- Sn8AuSb (space group C222, orthorhombic), +1.5% biaxial strain in the (100) plane: PBE mean in-plane stress, positive in tension 0.827 GPa
- nickel, +2.4% biaxial strain in the (111) plane: AM05 (remark: doubtful) mean in-plane stress, positive in tension 10.46 GPa
- high tridymite (silica), +1.6% biaxial strain in the (10-10) plane, other dimensions held: r2SCAN mean in-plane stress, positive in tension 5.401 GPa
- Cd3PbSe4 (space group Cm, monoclinic), +2.4% biaxial strain in the (100) plane, other dimensions held: LDA mean in-plane stress, positive in tension 2.097 GPa
- Cu2O (space group Pn-3m), +4.5% biaxial strain in the (001) plane: PBEsol (remark: doubtful) mean in-plane stress, positive in tension 1.914 GPa
- lithium indium telluride (space group R3m, rhombohedral), -1% biaxial strain in the (0001) plane: PBE mean in-plane stress, positive in tension -0.531 GPa
- barium nitridoborate (space group P212121, orthorhombic), +2.4% biaxial strain in the (001) plane, other dimensions held: PBEsol mean in-plane stress, positive in tension 2.959 GPa
- Fe2Si3 (space group P-4c2, tetragonal), +2.25% biaxial strain in the (001) plane: PBEsol mean in-plane stress, positive in tension 8.765 GPa
- HfGeW2O10 (space group Pmm2, orthorhombic), -3% biaxial strain in the (001) plane: PBEsol mean in-plane stress, positive in tension -13.26 GPa
- sphalerite (zinc sulphide), +1% biaxial strain in the (111) plane: PBEsol (remark: doubtful) mean in-plane stress, positive in tension 1.371 GPa
- In5Sb3As2 (space group I-4m2, tetragonal), -1.5% biaxial strain in the (001) plane: vdW-DF2 mean in-plane stress, positive in tension -0.710 GPa
- Ga3InO6 (space group Cm, monoclinic), -3% biaxial strain in the (010) plane, other dimensions held: PBE mean in-plane stress, positive in tension -11.14 GPa
- C (space group Fd-3m), +2.4% biaxial strain in the (001) plane: PBEsol mean in-plane stress, positive in tension 25.90 GPa
- TaCuS3 (space group Pnma, orthorhombic), +2% biaxial strain in the (001) plane: PBEsol (remark: doubtful) mean in-plane stress, positive in tension 2.264 GPa
- Sn5SiGe6 (space group P3m1, trigonal), -1% biaxial strain in the (11-20) plane: MS2 mean in-plane stress, positive in tension -1.232 GPa
- Pt2ZnAg (space group P4/mmm), -3% biaxial strain in the (001) plane: PBE mean in-plane stress, positive in tension -5.855 GPa